Simulation summary

| formula | symmetry | case | functional | result |
|---|---|---|---|---|
| tetragonal ordered In0.5Al0.5Sb | I-42d | carriers: holes | PBEsol, with HSE06's band energies | percentage of hole resistivity due to acoustic phonon scattering (rounded to the nearest 5%) 20 %; hole density-of-states effective mass (HSE06 bands) 0.48 m_e |
| hexagonal MoS2 | P6_3/mmc | - | PBEsol, with HSE06's band energies | percentage of hole resistivity due to acoustic phonon scattering (rounded to the nearest 5%) 80 %; momentum relaxation time τm for holes 170 fs; μh along c (tetragonal, trigonal or hexagonal) 250 cm²/Vs; μp along the axis of maximum hole mobility, from full matrix elements 550 cm²/Vs; thermopower magnitude at a hole density of 10¹⁸ cm⁻³ from the same model 390 μV K⁻¹; hole density-of-states effective mass (HSE06 bands) 0.63 m_e |
| uzonite (As4S5) | - | - | PBEsol, with HSE06's band energies | percentage of hole resistivity due to acoustic phonon scattering (rounded to the nearest 5%) 20 %; momentum relaxation time τm for holes 7 fs; μp along the axis of maximum hole mobility, from full matrix elements 10 cm²/Vs; thermopower magnitude at a hole density of 10¹⁸ cm⁻³ from the same model 580 μV K⁻¹; hole density-of-states effective mass (HSE06 bands) 3.16 m_e; hole mobility weighted by the density-of-states effective mass to the power 3/2 37 cm²/Vs |
| chalcopyrite BeSiAs2 | I-42d | carriers: holes | PBEsol, with HSE06's band energies | percentage of hole resistivity due to acoustic phonon scattering (rounded to the nearest 5%) 25 %; hole density-of-states effective mass (HSE06 bands) 0.61 m_e |